Compound, System, Functional, Remark, Quadrupole coupling C_Q of ¹¹⁵In [MHz]
amorphous phase of InGaZnO4 (270 K/ps quench), "In atom (bonded to 5 O at 2.02 to 2.37 Å), defect-free, melt-quenched sample 8", r2SCAN with semicore states, "such values missed their lab check, which had only other elements; a learned potential made the glass", -163